{"formula": "pristine rhodium (111) substrate", "case": "C atom (bonded to 3 H and Pt, and to Rh of the surface) of intact adsorbed Pt(MeCp)Me3, adsorption density 1.01 nm⁻²", "xc": "r²SCAN ΔSCF on r²SCAN+rVV10 geometries", "remark": "not checked against measurements; partly dissociated, with a bond stretched by over 18%", "C 1s BE shift (adsorbate-free surface WF added, ref. C bonded to 3 H and Pt in MeCpPtMe3 gas) [eV]": -0.78, "initial-state part of the C 1s shift (relative to C bonded to 3 H and Pt in gaseous Pt(MeCp)Me3, after adding the adsorbate-free surface's work function) [eV]": 1.93, "final-state (screening) part of the C 1s shift (relative to C bonded to 3 H and Pt in gaseous Pt(MeCp)Me3, after adding the adsorbate-free surface's work function) [eV]": -2.71}